Computed values

monoclinic Nb$_6$C$_5$ was studied in r2SCAN meta-GGA, where its formation energy from the elements equals -0.7 eV per atom.
Within r2SCAN meta-GGA, B2 TiCo(110) surface is found to have a workfunction of 4.2 eV.
A neutral molybdenum vacancy defect in Ba$_3$Mo$_2$O$_9$ [No. 167] was studied in r2SCAN meta-GGA, where its change in total cell magnetization due to one vacancy equals 0.00 μ_B.
CsK(ClO4)2 [P21/m] was studied in an optimally tuned hybrid (PBE-based), where its tuned SR EXX fraction equals 46.2 % and its quadratic spread of the Wannier function used to tune the functional equals 2.65 Å².